First-principles data

r2SCAN predicts that Ni8In in I4/mmm (spins alternating (001) planes) has a volume of 11.4 Å³ per atom.

PBEsol predicts that AuSnSb in P3m1 has a lowest optical phonon at the zone centre (negative if imaginary) of 93.63 cm⁻¹.